DFT results

h-BN (P6_3/mmc, No. 194), indium-on-boron substitution
functional: r2SCAN+rVV10 with HSE06 band edges
remark: a charge may not be stable; the host's gap may be too narrow
trap level E_t − E_v (0/−): 3.96 eV
trap depth E_c − E_t (0/−): 1.55 eV
trap level E_t − E_v (−/2−): 3.99 eV
trap depth E_c − E_t (−/2−): 1.53 eV

3C-SiC (F-43m), Ba on C's site
functional: HSE06
trap level E_t − E_v (4+/3+): 0.82 eV
trap depth E_c − E_t (4+/3+): 1.41 eV
trap level E_t − E_v (3+/2+): 1.09 eV
trap depth E_c − E_t (3+/2+): 1.14 eV